First-principles data

With PBEsol + harmonic transition-state theory on rescaled r2SCAN geometries and vibrations, we obtain for B migration by the interstitial mechanism in Ti (P63/mmc) (in the slowest direction, along [001]) (remark: the same calculation in r2SCAN missed its lab check on diffusivities) a log10 of the diffusivity in m²/s (100 °C) of -22.1, a log10 of the diffusivity in m²/s (400 °C) of -14.7, a log10 of the diffusivity in m²/s (800 °C) of -11.3, an activation energy of diffusion (Arrhenius slope at 400 °C) of 1.23 eV and a log10 of the diffusion prefactor D0 in m²/s (400 °C) of -5.5. With r2SCAN + harmonic transition-state theory, we obtain for P hopping between interstitial positions in Al₃Sc (#221) (remark: not checked against measurements; most of the impurity would be trapped at vacancies, so a measured diffusivity would be lower) a log10 of the diffusivity in m²/s (100 °C) of -31.9, a log10 of the diffusivity in m²/s (400 °C) of -20.6, a log10 of the diffusivity in m²/s (800 °C) of -15.4, an activation energy of diffusion (Arrhenius slope at 400 °C) of 1.87 eV and a log10 of the diffusion prefactor D0 in m²/s (400 °C) of -6.6.